Calculated properties

According to hybrid DFT (HSE06), monoclinic Sn2SiGe3 in Cm, No. 8 has an atomic volume of 26.1 Å³ per atom.
At the OFR2 level, IrZn2Ge in P63/mmc shows an atomic volume of 15.3 Å³ per atom.
At the SCAN+rVV10 level, YTiIr2 in P4/mmm shows a density of states within about 0.2 eV of the Fermi energy of 0.731 states/eV per atom and an average band velocity magnitude at E_F of 3.292 10⁵ m/s.
According to DFT (PBEsol), rhombohedral Cd4PbS5 in R3m, No. 160 has a theoretical E_gap of 1.20 eV.
At the DFT (r2SCAN) level, monoclinic ordered Ba0.25Ca0.75AgSn in C2, No. 5 shows an average distance from Ba to its 12 nearest neighbors of 3.465 Å and an average distance from Ca to its 12 nearest neighbors of 3.404 Å.
At the hybrid DFT (HSE06) level, Fe2AlSi in P4/mmm shows an elastic stiffness constant C13 of 128.0 GPa, an elastic stiffness constant C33 of 444.4 GPa, an elastic stiffness constant C44 of 154.0 GPa, a Voigt-Reuss-Hill Poisson ratio ν_VRH of 0.227, a longitudinal acoustic velocity (polycrystalline average) of 8.329 km/s and an isotropic aggregate V_S of 4.953 km/s.
According to optB88-vdW, rhombohedral KIrS2 in R-3m, No. 166 has a bulk modulus B of 75 GPa.
At the PET-OMat-S (machine-learned potential) level, orthorhombic ordered In0.8Al0.2P0.6Sb0.4 in Imm2, No. 44 shows a formation energy of -0.18 eV/atom.
According to DFT (r2SCAN), FeRh2In in P4/mmm (-4.5% uniaxial strain along [100]) has a density of states within about 0.2 eV of the Fermi energy of 0.401 states/eV per atom, an average band velocity magnitude at E_F of 4.738 10⁵ m/s, a degree of spin polarisation around E_F of -22.99 %, a maximum atom-resolved spin moment of 3.457 μB, a ΔE vs. the undeformed cell of 9.214 meV per atom and an axial stress under uniaxial loading (tensile positive) of -6.676 GPa.
At the DFT (PBEsol) level, rhombohedral NiZrO3 in R-3, No. 148 shows a theoretical E_gap of 1.08 eV.
According to DFT (PBEsol), cubic ScPdCoIn in F-43m, No. 216 (remark: without LO-TO splitting) has a highest Γ-point phonon frequency of 234 cm^-1.
At the DFT (r2SCAN) level, trigonal LiPd2Ni9 in P-3m1, No. 164 shows a crystal density of 9.057 g cm⁻³, a mean NN distance of 2.505 Å, an a-axis lattice constant of 5.047 Å, a c of 6.218 Å and a mean bond length between the Ni site and its 12 nearest neighbours of 2.528 Å.
According to AM05, LaTeF in P63/mmc has a lowest zone-centre optic mode frequency (negative when imaginary) of 71.76 cm^-1.
According to DFT (LDA), Cu2ZnI4 in P-42m has a static dielectric constant ε_0 of 7.4.
At the r2SCAN+D3(BJ) level, rhombohedral Sn2SiSe6 in R-3, No. 148 shows a theoretical E_g (direct) of 0.974 eV.
According to DFT (r2SCAN), hexagonal Ni2InSn in P-6m2, No. 187 (remark: doubtful) has a formation energy referenced to the P63/mmc phases of NiSn and NiIn of -5.305 meV per atom.